a-Ta2O5 functionalized with OH at 4.7 groups/nm², adsorbed product of the step O-AlMe(OiPr)* + H2O → O-Al(OH)(OiPr)* + CH4 (earlier: AlMe2(OiPr) monomer binds at O-H and loses Me as CH4), coverage 0.79 per nm²
functional: r2SCAN on r2SCAN+rVV10 geometries
remark: one small patch, and a learned potential made the glass; the surface is metastable, as it has a lower form; the product may have lower forms
vacuum level (VL) shift due to the adsorbate, referenced to the adsorbate-free surface: 0.59 eV

hydroxylated anatase TiO2(001) surface (4.7 terminal OH/nm²), intact adsorbed ZrCl4, coverage 0.78 per nm²
functional: r2SCAN on r2SCAN+rVV10 geometries
remark: the real surface's full reconstruction is left out
vacuum level (VL) shift due to the adsorbate, referenced to the adsorbate-free surface: 0.43 eV

(NH2 + H)/AlN(10-10) (one Al-NH2 bond per top Al, one N-H bond per top N), adsorbed product of the step N-H* + SiH(NMe2)3 → N-SiH(NMe2)2* + HNMe2, coverage 1.08 per nm²
functional: r2SCAN on r2SCAN+rVV10 geometries
remark: the product may have lower forms
vacuum level (VL) shift due to the adsorbate, referenced to the adsorbate-free surface: 0.06 eV

(0001) face of beta-Si3N4 bearing 6.0 NH2 and 6.0 NH species per square nanometre, intact adsorbed Sn(NMe2)4, coverage 0.67 per nm²
functional: r2SCAN on r2SCAN+rVV10 geometries
vacuum level (VL) shift due to the adsorbate, referenced to the adsorbate-free surface: -0.30 eV

hydroxylated monoclinic ZrO2 (-111) facet with 4.5 μ-OH groups per nm², adsorbed product of the step O-H* + TiCl4 → O-TiCl3* + HCl, coverage 0.75 per nm²
functional: r2SCAN on r2SCAN+rVV10 geometries
remark: the product may have lower forms
vacuum level (VL) shift due to the adsorbate, referenced to the adsorbate-free surface: 1.07 eV

La2O3(0001) (hexagonal, hydroxylated, 10.0 OH/nm²), intact adsorbed MoO2Cl2, coverage 0.83 per nm²
functional: r2SCAN on r2SCAN+rVV10 geometries
remark: one of several forms of this termination; the surface is metastable, as it has a lower form; partly dissociated, with a bond stretched by over 18%; a bond of the surface opens
vacuum level (VL) shift due to the adsorbate, referenced to the adsorbate-free surface: 1.65 eV

dimerized Si(100) (2×1) fully covered by NH2/H pairs, one per dimer, with the NH2 groups in line along one side of the row, intact adsorbed AlEt3, coverage 0.85 per nm²
functional: r2SCAN on r2SCAN+rVV10 geometries
vacuum level (VL) shift due to the adsorbate, referenced to the adsorbate-free surface: 0.70 eV

clean amorphous Al2O3 surface, intact adsorbed RuCp2, coverage 0.90 per nm²
functional: r2SCAN on r2SCAN+rVV10 geometries
remark: one small patch, and a learned potential made the glass; a bond of the surface opens
vacuum level (VL) shift due to the adsorbate, referenced to the adsorbate-free surface: -2.32 eV